At the HSE06 on r2SCAN geometries level, a primary O recoil in HfO2 (192-atom monoclinic baddeleyite cell at 0 K, a < b < c setting, β = 99°, one event with 24.8 eV transferred to an atom bound to 4 Hf, knocked approximately 3° away from [010] and 48° away from a bonded neighbour, with the O atom 2.7 Å ahead lying 0.4 Å off the initial line of flight) (remark: not checked against measurements) shows a stored defect energy after relaxation of 5.08 eV.